GGA-PBEsol run on CaFe₂Si₄O₁₂ (C2) (remark: not the ground state; doubtful: differences from other cells or methods may come from unequal k-meshes, smearings or other settings) finished: largest atomic spin magnetic moment = 3.823 μB
GGA-PBEsol run on Sn3Sb4 (Fd-3m), at 3 GPa finished: mass per unit volume = 6.362 g cm⁻³, mean nearest-neighbour (NN) spacing = 2.821 angstrom, shortest Sn nearest-neighbor distance = 2.778 angstrom
mBJ run on Sr₂GaTaO₆ (I4/m), +1% biaxial strain in the (001) plane finished: effective mass of electrons = 1.67 m0
PBE+D3(BJ)-ATM run on Au₃NbSe₄ (P4̄3m) (remark: doubtful) finished: static k value = 9.6
r²SCAN run on Pd₃Au₃Sn₂ (Pmm2) finished: volume = 17.4 Å³/atom
PET-OMAD-S (machine-learned potential) run on YSc2AlN4 (I4/mmm) finished: min. optical phonon freq. at Γ (imag. as negative) = -222.0 cm-1
r²SCAN run on In2Ga3P2As3 (Imm2) finished: computed band-gap energy = 0.78 eV
MACE-MPA-0+D3(BJ) (machine-learned potential) run on Al2SeS (R3m) finished: min. optical phonon freq. at Γ (imag. as negative) = 74.92 cm-1